Simulation summary

HSE gives the (100) surface of W6Mo (space group I4/mmm) (4.7 Å film) (remark: doubtful: the cells may differ in a second way, such as a distortion that only some of them made, so their differences needn't come from the stated change) a DOS within ~0.2 eV of EF of 0.895 states/eV per atom. GGA-PBEsol gives the (11-20) surface of Mg2Cd3S4Se (space group R3m) (6.2 Å film) a conduction band minimum below the vacuum level of 3.80 eV. HSE predicts that Al3BNP3 (010) (space group Cm, no. 8) (3.5 Å slab) has a specific surface energy of 0.42 J/m^2. rVV10 predicts that a sheet of HfZr3S8 (space group P2/m) (1 layer) has a conduction band minimum below the vacuum level of 5.37 eV.